Computed values

formula; space group; system; method; remark; average Fermi velocity [×10⁵ m/s]
Zr2CuSi4 (zirconium copper silicide); Cmcm; r2SCAN structure, axes c < a < b; LAK; -; 5.67
Lu3Pd4; R-3; r2SCAN structure; hybrid DFT (HSE06); -; 5.90
rock-salt YS; Fm-3m; r2SCAN structure; DFT-PBEsol; -; 9.32
Rh-Ga compound Rh2Ga9; P21/c; r2SCAN structure, axes b < a < c; r2SCAN + spin-orbit coupling; -; 5.91
PdP3; Im-3; r2SCAN structure; DFT-PBEsol; -; 3.07
Ba-Au compound BaAu2; P6/mmm; r2SCAN structure; LAK; -; 8.66
ZrRuAs (zirconium ruthenium arsenide); P-62m; r2SCAN structure; r2SCAN + spin-orbit coupling; -; 2.66
LaAuSb2 (lanthanum gold antimonide); P4/nmm; r2SCAN structure; DFT-PBEsol; without dispersion, so weakly bound layers or chains may lie too far apart; 9.46
Ca-Ni-In compound CaNiIn2; Cmcm; r2SCAN structure, axes a < c < b; r2SCAN + spin-orbit coupling; -; 6.32
KCu4Sb2 (potassium copper antimonide); R-3m; r2SCAN structure; LAK; -; 8.48
ScAgGe (scandium silver germanide); P-62m; r2SCAN structure; LAK; -; 3.37
V3B2 (vanadium boride); P4/mbm; r2SCAN structure; DFT (r2SCAN); -; 4.65
BaPdAs (barium palladium arsenide); P-6m2; r2SCAN structure; DFT (r2SCAN); without dispersion, so weakly bound layers or chains may lie too far apart; 6.88
Ta5B6 (tantalum boride); Cmmm; r2SCAN structure, axes a < c < b; LAK; -; 7.40
La3Sn4; Cmcm; r2SCAN structure, axes a < b < c; LAK; -; 4.40
Ni2SnP (nickel tin phosphide); Pnma; r2SCAN structure, axes b < c < a; r2SCAN + spin-orbit coupling; -; 6.25
Mo-Pt compound MoPt; Pmma; r2SCAN structure, axes b < a < c; DFT-PBEsol; -; 4.87
Ca-Au compound Ca5Au3; I4/mcm; r2SCAN structure; LAK; -; 4.45
Lu-Re compound LuRe2; P63/mmc; r2SCAN structure; hybrid DFT (HSE06); -; 5.52
B2 PdBe; -; r2SCAN structure; LAK; the lattice has imaginary phonons at 295 K in one or more functionals; 8.72
Pt-Pb compound PtPb2; I4/mcm; r2SCAN structure; hybrid DFT (HSE06); -; 9.19
Y-Zn compound YZn5; P6/mmm; r2SCAN structure; DFT-PBEsol; -; 7.44
Ba-Cd compound BaCd; Pm-3m; r2SCAN structure; hybrid DFT (HSE06); -; 7.51
CaCdGe (calcium cadmium germanide); P-62m; r2SCAN structure; LAK; its Fermi surface is small, so slight doping could change this greatly; 4.28